First-principles data

According to PBE+U, Mn$_{5}$O$_{8}$Zn (space group F-43m) has a net magnetization of 1.50 μB per atom. At the PBE+U level, B$_{4}$EuOs$_{4}$ (space group P4$_{2}$/n) shows a largest atomic spin magnetic moment of 6.610 μ_B.